Calculations on ZrAl2Si (space group I4/mmm) with r2SCAN yield an E_f of -0.5 eV atom⁻¹.

Calculations on LaBeN2 (space group I-42d) with r2SCAN yield a net magnetization of 0.2 μ_B/atom.